PBE predicts that wurtzite cadmium(II) sulfide in P6₃mc ((0001)-plane biaxial strain: +1.6%, cell clamped out of plane) has a lowest ω_opt(Γ) (< 0 if imaginary) of 43.11 cm-1. r2SCAN predicts that ScAlN2 in R-3m (+3% uniaxial strain along [11-20], other dimensions held) (remark: without LO-TO splitting) has a highest-frequency Γ mode without LO–TO splitting of 679 cm-1.